DFT results

According to RPBE, Ti at the [1-10] Σ11 (332) symmetric tilt grain boundary in bcc Mo (one impurity atom per 0.93 nm²) (remark: the same calculation in r2SCAN missed its lab check) has a min E_seg vs. substitutional solute in bulk Mo (E_seg < 0: segregation favored) of 0.09 eV.
According to ωB97X-D3(BJ), the transition state of the gas-phase oxidative addition Ru(dmbd)(CO)2 + CH4 → RuH(dmbd)(CH3)(CO)2 (singlet path, step 1 of 2; dmbd: 2,3-dimethylbutadiene) has a scissile C–H bond distance of 1.10 Å, a C–H Mayer BO (bond cleaved in the reaction) of 0.98, a Ru-C internuclear distance for the bond formed in going from reactants to products of 3.73 Å, a Mayer bond order of the Ru–C bond formed in the reaction of 0.03, a Ru-H internuclear distance for the bond formed in going from reactants to products of 2.81 Å and a Mayer bond order of the Ru–H bond formed in the reaction of 0.04.
According to r2SCAN+rVV10, tetrakis(ethylmethylamido)hafnium adsorbed on a full inhibitor layer of aniline (bound by aniline → C6H6N* + ½ H2; 1.9 per nm²) on bare Ru(0001) (1.57 nm² cell) (remark: not checked against measurements) has a molecular adsorption energy (negative if bound) of -1.20 eV.
At the r2SCAN ΔSCF on r2SCAN+rVV10 geometries level, a C atom (in C7H7O; bonded to 2 H, O and C) of reacted benzaldehyde (turned into C7H7O (with H from the slab, on Si)) on Si(100)-(2×1):H with H–Si–Si–H dimers (coverage 0.85 × 10¹⁴ cm⁻²) (remark: not checked against measurements; other products may be lower) shows a core-level C 1s binding-energy shift (relative to C bonded to H, O and C in gaseous benzaldehyde) of -2.04 eV, an initial-state part of the C 1s shift (relative to C bonded to H, O and C in gaseous benzaldehyde) of -0.47 eV and a final-state (screening) part of the C 1s shift (relative to C bonded to H, O and C in gaseous benzaldehyde) of -1.57 eV.
At the r²SCAN level, an O atom (neighbours Ga at 1.87 Å (which has 3 O), Ga at 1.88 Å (4 O), In at 2.16 Å (5 O); 2.95 Å from the defect) at an O vacancy holding one H (charge 0; as H on metal; the missing O was bonded to 3 Ga; nearest metals Ga at 1.9 Å, Ga at 1.9 Å, Ga at 2.5 Å, Ga at 3.3 Å and Ga at 3.3 Å) in amorphous In-Ga-Zn oxide (In:Ga:Zn = 1:3:2) (remark: not checked against measurements; a learned potential made the glass; this form is never the stable one in HSE06) shows a ¹⁷O Fermi contact term of -82.0 MHz, a ¹⁷O hyperfine tensor eigenvalue closest to zero of -64.0 MHz, a ¹⁷O hyperfine tensor eigenvalue of second-largest magnitude of -65.0 MHz and a largest-magnitude ¹⁷O A-tensor principal component of -115 MHz.
According to CCSD(T)//ωB97X-D3(BJ), the gas-phase reaction e + As(NH2)3 → NH2⁺ + As(NH2)2 + 2e (remark: not checked against measurements) has a 0 K thermochemical limit for the reaction of 14.16 eV.
According to optB88-vdW//r2SCAN+rVV10, MoCl5 adsorbed on a full inhibitor layer of butylphosphonic acid (bound by BuPO3H2 → PC4H10O3* + ½ H2; 5.4 per nm²) on bare Cu(111) (1.48 nm² cell) (remark: not checked against measurements; the adsorbed precursor is ionized, so this holds only at about one per cell) has a molecular adsorption energy (negative if bound) of -0.97 eV.
At the rev-vdW-DF2//r2SCAN+rVV10 level, the etch step (*N)3Si(NH2) + HF(g) → (*N)2SiF(NH2) + *NH (HF breaking the Si-N back bond, with a neighbouring group of the surface as the proton's relay) on amorphous Si3N4 with NH2 and NH surface densities of 4.3 and 4.3 nm⁻² (at the Si atom initially coordinated to four N atoms at 1.73, 1.73, 1.79 and 1.79 Å, breaking the 1.79 Å bond, 1.16 nm² supercell) (remark: r2SCAN+rVV10 missed its lab check on barriers; a higher saddle may lie on the way; its edge-sharing tetrahedra may be unusually reactive; one patch of a glass that a learned potential made; one site of one small amorphous model; the surface is metastable, as it has a lower form) shows a ΔE‡ relative to the adsorbed reactants of 1.37 eV, an E(TS) − E(separated reactants) of 0.40 eV and an E_a,rev of 2.30 eV.
According to r2SCAN + Boltzmann transport with a constant relaxation time, BaPtGe3 [I4mm, #107] (r2SCAN-relaxed structure) (remark: this method missed its lab check on Hall coefficients for a constant mean free path; a component's sign depends on the scattering that is assumed) has an ordinary low-field Hall coefficient R_H for B ∥ a at 295 K (negative for electrons) of 2.76 ×10⁻¹⁰ m³/C, a low-field ordinary Hall coefficient R_H at 295 K for B ∥ c of 5.42 ×10⁻¹⁰ m³/C and an ordinary Hall coefficient R_0 in the weak-field limit at 295 K, averaged over directions (negative for electron-like carriers) of 3.65 ×10⁻¹⁰ m³/C.
According to DD-PBE0, (O2)_i in amorphous In–Ga–Zn–O (In:Ga:Zn = 5:1:6) (void-adjacent site where it sits as triplet O2 in charge state 0, neither O bonded to a metal) (remark: a learned potential made the glass; not checked against measurements, and a related check on crystals missed; one site in one model; includes a lasting rearrangement of the glass) has a (0/2−) charge transition level below the CBM of 0.92 eV and a (1−/2−) charge transition level below the CBM of 0.72 eV.
At the BEEF-vdW on rescaled rev-vdW-DF2 geometries level, Al-terminated NiAl(100) with one Ni atom 4.3 Å below the surface replaced by F (relaxed F position: off-site) (remark: the same calculation in rev-vdW-DF2 missed its lab check on pure metals; the clean slab may be magnetic) shows a substitution energy with F referenced to HF(g) − ½ H2(g) and Ni to ferromagnetic bulk Ni of 1.69 eV.
At the PBE0-D3(BJ)//ωB97X-D3(BJ) level, the abstraction NbF5(g) + CH3(g) → NbF4(g) + CH3F(g) (remark: the same calculation in ωB97M-V missed its lab check on transition metals' reaction enthalpies) shows a ΔH of reaction at 298 K of 49.3 kJ/mol.